DFT results

formula & space group & system & method & remark & result & experiment \\
\hline
Ni$_{5}$PbSi & #123 & - & SevenNet-l3i5 (machine-learned potential) & - & V/N 13.2 A^3/atom & - \\
C$_{3}$H$_{9}$In & #86 & - & r2SCAN+D3(BJ) & doubtful & hole effective mass (harmonic mean over directions) 2.793 m₀ & - \\
Ga4STe5 & C2/m & - & GGA-PBEsol & - & V/N 24.5 A^3/atom & - \\
AsSbSeTe$_{2}$ & #160 & - & rVV10 & - & E$_{f}$ -0.08 eV per atom & - \\
KGdTe$_{2}$ & #166 & +1.5% [1$\bar{1}$00] uniaxial strain & GGA-PBEsol & - & maximum site-projected spin moment 6.953 Bohr magnetons; strain energy per atom 1.008 meV atom⁻¹; uniaxial normal stress (compression negative) 0.621 GPa & - \\
ordered GaTeCl$_{0.5}$Br$_{0.5}$ & #1 & P1-ordered & r2SCAN+D4 & - & average electron effective mass 0.35 m₀ & - \\
Cs3Rb2CuSbAs & R3m & - & HSE & - & calculated density 4.263 g/cm3; nearest-neighbor distance averaged over all atoms 3.214 Å; unit-cell edge length a 6.272 Å; c lattice constant 28.47 Å; average distance from the As site to its first coordination shell 2.321 Å & - \\
TlGaF$_{6}$ & #148 & +3% equibiaxial strain in (0001) & GGA-PBEsol & - & average electron effective mass 0.56 m₀ & - \\
Cs$_{2}$HfBr$_{5}$I & #107 & -2% equibiaxial strain in (110) & vdW-DF-C09 & - & calculated smallest direct gap 2.616 eV & - \\
neptunium monosulfide (NpS) & #221 & - & PBEsol+SOC & - & electronic density of states near the Fermi level (within about 0.2 eV) 2.195 states/eV per atom; maximum site-projected spin moment 3.810 Bohr magnetons; largest absolute orbital contribution to an atom's magnetic moment 2.647 Bohr magnetons & NpS (Fm-3m): ordered moment 0.9 μB (for Np, 4.2 K) \\
CaPt4In2Sn & R-3m & - & r²SCAN & doubtful: it relaxed to a cell whose proportions differ from the given one's by over 8% & bulk elastic modulus 76 GPa & - \\
Ru$_{2}$CoAl$_{2}$ & #139 & - & PBEsol+DMFT & - & largest long-lived d-shell local moment in the paramagnetic state 1.573 Bohr magnetons; largest instantaneous d-shell magnetic moment 1.923 Bohr magnetons; quasi-particle mass in units of the bare band mass 2.928 & - \\